## rhombohedral MgGeO₃ [R3], -3.6% biaxial strain in the (0001) plane
GGA-PBEsol results
strain energy per atom: 35.26 meV atom⁻¹
mean in-plane normal stress in the tension-positive convention: -16.70 GPa

## Co [Fm-3m], -3% uniaxial strain along [001], other dimensions held
EAM (force field) results
strain energy per atom: 8.801 meV atom⁻¹
tension-positive uniaxial stress: -8.276 GPa

## orthorhombic FeSi₂ [Cmce], -1% biaxial strain in the (010) plane
CHGNet 0.3.0+D3(BJ) (machine-learned potential) results
strain energy per atom: 1.548 meV atom⁻¹
mean in-plane normal stress in the tension-positive convention: -1.928 GPa

## IrBiS [P213], -2.4% uniaxial strain along [001]
PET-OMat-S (machine-learned potential) results
strain energy per atom: 7.717 meV atom⁻¹
tension-positive uniaxial stress: -5.197 GPa

## orthorhombic VNiSi [Pnma], -1.2% uniaxial strain along [001]
MACE-MPA-0 (machine-learned potential) results
strain energy per atom: 1.043 meV atom⁻¹
tension-positive uniaxial stress: -2.320 GPa

## Ti₄AlN₃ MAX phase, +3.6% shear strain between [1-100] and [11-20]
HSE results
strain energy per atom: 7.491 meV atom⁻¹
shear stress τ: 5.962 GPa

## cubic C₄H₁₂Br₄FeP [F4̄3m], +2% biaxial strain in the (001) plane, other dimensions held
SevenNet-l3i5+D3(BJ) (machine-learned potential) results
strain energy per atom: 0.723 meV atom⁻¹
mean in-plane normal stress in the tension-positive convention: 0.384 GPa

## A15 Ta₃Au, -3% biaxial strain in the (111) plane
PET-OMat-S (machine-learned potential) results
strain energy per atom: 15.04 meV atom⁻¹
mean in-plane normal stress in the tension-positive convention: -5.188 GPa